Crystal & Symmetry & System & Method & Remark & Static dielectric constant & expt. \\
\hline
Y$_{2}$Hf$_{2}$O$_{5}$Se$_{2}$ & I4/mmm & at a pressure of 4 GPa & PBEsol & - & 14.3 & - \\
In2GaAl3N6 & P3m1 & at 5 GPa & PBE & doubtful & 10.5 & - \\
SiO$_{2}$ & I4$_{1}$/amd & - & r2SCAN & - & 8.9 & SiO2 (amorphous): static permittivity = 3.9 (298 K) \\
lithium niobite (LiNbO$_{2}$) & - & - & PBE & - & 15.8 & - \\
InNbO2S2 & P21 & - & PBEsol & - & 22.6 & - \\
TiPtSi & F-43m & -1.6% biaxial strain in the (001) plane & PBE & - & 23.2 & - \\
Sc$_{3}$Y$_{2}$GaN$_{6}$ & R3 & - & r2SCAN & - & 28.8 & - \\
InAlS$_{3}$ & Cm & uniaxial strain ∥ [010]: -1% & PBE+D3(BJ) & - & 21.4 & - \\
Cu$_{2}$InGaO$_{4}$ & P$\bar{3}$m1 & - & PBEsol & doubtful & 10.2 & - \\
Cu$_{3}$TaSe$_{4}$ & P$\bar{4}$3m & constrained to the Cu$_{3}$TaS$_{4}$ lattice & PBE & - & 7.9 & - \\
AlPS$_{4}$ & I222 & - & PBE+D3(BJ) & - & 5.7 & - \\
Rb$_{2}$Ni$_{3}$S$_{4}$ & Fmmm & under uniaxial strain of -2.25% in the [010] direction, other dimensions fixed & PBEsol & doubtful & 10.0 & - \\
cubic CsO$_{4}$Cl & - & - & PBE & - & 5.6 & - \\
montroydite (HgO) & Pnma & applied [001]–[100] shear of +1.5% & PBE+D3(BJ) & - & 11.7 & unstrained HgO (Pnma): static permittivity = 9.4 (298 K, yellow form, at 100 kHz) \\
Hf$_{2}$SnGeO$_{8}$ & Cmmm & - & PBEsol & - & 18.7 & - \\
NaCl & F-43m & - & PBE & - & 3.7 & NaCl (rock salt, Fm-3m): static permittivity = 6 \\
layered hexagonal AlN & P63/mmc & +1.5% biaxial strain in the (10-10) plane, other dimensions held & r2SCAN & - & 37.6 & unstrained AlN (wurtzite, P63mc): static permittivity = 8.5 (300 K) \\
CaMgGe & F$\bar{4}$3m & biaxially strained by -3% in the (111) plane, cell otherwise fixed & PBEsol & doubtful & 16.6 & - \\
Al$_{3}$P$_{2}$As & P3m1 & ε$_{biax}$ = +2.4% in the (0001) plane & PBE & - & 11.1 & - \\
Hf$_{3}$Si$_{3}$N$_{8}$ & R3 & - & PBEsol & - & 19.1 & - \\
GaAlPAs & R3m & ε$_{biax}$ = -0.5% in the (11$\bar{2}$0) plane & PBEsol & doubtful & 12.5 & - \\
antifluorite K$_{2}$Se & - & - & PBEsol & - & 6.1 & - \\
Na$_{4}$Mg$_{2}$SeS$_{3}$ & Fmm2 & uniaxial strain ∥ [010]: +1.5% & PBEsol & - & 6.9 & - \\
Cs$_{2}$CdSe$_{2}$O$_{6}$ & R$\bar{3}$m & - & LDA & - & 8.1 & - \\